Simulation summary

crystal  system  method  remark  result
Ga dangling bond (backed by two As and one O) with added NH2 near the interface of Al2O3 on Ga-terminated GaAs(001)  0.7 Å into the GaAs from interface 1, its upper cation-terminated (001) face against Al₂O₃  HISS  one site in one model; the site was built around H, so may be tight; a lower structure may be missing; the passivant also bonds to other atoms; not checked against measurements  E_bind (>0 = bound) relative to free NH₂•, charge 0 before and after 3.93 eV; energy released on binding a free NH₂ radical, E_F at the VBM of GaAs 2.53 eV; binding energy (positive if bound) relative to a free NH₂ radical, Fermi level at mid-gap of GaAs 3.34 eV; binding energy (positive if bound) relative to a free NH₂ radical, Fermi level at the CBM of GaAs 3.57 eV
NH₂-treated Ga dangling bond (N3 back-bonded) near the Si₃N₄/Al₀.₂₅Ga₀.₇₅N interface on the polar faces  interface 1: metal-face Al₀.₂₅Ga₀.₇₅N(0001)/Si₃N₄, 0.6 Å into Al₀.₂₅Ga₀.₇₅N  DFT-r2SCAN  one site in one model; the site was built around H, so may be tight; a lower structure may be missing; the passivant also bonds to other atoms; its depth differs with its charge; not checked against measurements  E_bind (>0 = bound) relative to free NH₂•, charge 0 before and after 4.62 eV; binding energy (positive if bound) relative to a free NH₂ radical, Fermi level at mid-gap of Al₀.₂₅Ga₀.₇₅N 3.88 eV
Ga dangling bond (backed by two As and one O) with added NH2 near the interface of Al2O3 on cation-terminated In0.5Ga0.5As(001)  0.4 Å into the In₀.₅Ga₀.₅As from interface 1, its upper cation-terminated (001) face against Al₂O₃  HISS  one site in one model; the site was built around H, so may be tight; a lower structure may be missing; not checked against measurements  E_bind (>0 = bound) relative to free NH₂•, charge 0 before and after 3.34 eV; energy released on binding a free NH₂ radical, E_F at the VBM of In₀.₅Ga₀.₅As 2.33 eV; binding energy (positive if bound) relative to a free NH₂ radical, Fermi level at mid-gap of In₀.₅Ga₀.₅As 2.75 eV; binding energy (positive if bound) relative to a free NH₂ radical, Fermi level at the CBM of In₀.₅Ga₀.₅As 3.17 eV
Si3≡C• + NH₂ near the polar-face SiO₂/4H-SiC interface  1.0 Å inside 4H-SiC from interface 2, SiO₂/4H-SiC on the (000-1) C face  HISS  one site in one model; the site was built around H, so may be tight; a lower structure may be missing; its depth differs with its charge; not checked against measurements  E_bind (>0 = bound) relative to free NH₂•, charge +1 before and after 3.33 eV; E_bind (>0 = bound) relative to free NH₂•, charge 0 before and after 2.41 eV; binding energy (positive if bound) relative to a free NH2 radical (Fermi level at the VBM of 4H-SiC) 3.17 eV; binding energy (positive if bound) relative to a free NH2 radical (Fermi level at mid-gap of 4H-SiC) 2.41 eV; binding energy (positive if bound) relative to a free NH2 radical (Fermi level at the CBM of 4H-SiC) 0.93 eV